First-principles data

With HSE06, we obtain for BiGa(BO3)2 (space group R-3c) a computed energy gap of 5.35 eV. Calculations on La3AsN (space group Cmcm) with r2SCAN yield a shear modulus μ of 36 GPa and a Young's modulus (Y) of 91 GPa. With r2SCAN, we obtain for Mn3Al2Te6 (space group P-31c) an E_form of -0.43 eV atom⁻¹. With r2SCAN, we obtain for B8 Hf3 Mg1 (space group P6/mmm) a calculated density of 9.11 g/cm³, an energy above the convex hull of competing phases of 21 meV per atom, an E_coh of 6.69 eV atom⁻¹ and an electronic density of states at the Fermi level N(E_F) of 0.12 per eV per atom. With r2SCAN, we obtain for Ru1 Sb2 (space group Pa3̄) a B_0 of 117 GPa. With r²SCAN+rVV10, we obtain for the (100) facet of Ba2 Bi2 O5 (space group P2₁/c) a semilocal electron affinity χ = E_vac − E_C of 2.76 eV and a semilocal ionisation potential IP = E_vac − E_V of 4.94 eV. Calculations on Mn1 Ni1 O6 Sn2 (space group R3̄) with r²SCAN+U yield a computed energy gap of 1.61 eV. With the study of doping limits (r²SCAN, against HSE06's band edges), we obtain for Cs2 P2 Si1 (space group Ibam) an E_CBM − E_pin for n-type doping of 0.02 eV. Calculations on c-BAs with r2SCAN yield an E_form of -0.10 eV atom⁻¹. With DD-r²SCANH with spin-orbit coupling, we obtain for rocksaline MgWN₂ an offset of the lowest direct gap above the band gap computed with DD-r²SCANH of 0.58 eV. Calculations on Ga1 Rh1 Se3 (space group R3m) with r²SCAN+rVV10 yield an E_form of -0.59 eV atom⁻¹. With r2SCAN, we obtain for the (010) facet of Co9 Fe5 Ni1 Si5 (space group Imm2) (remark: on the FeCo2Si side of (010), next to Co and Fe) a r2SCAN final-state (FS) energy of H₂O split into neighbouring adsorbates of -0.79 eV.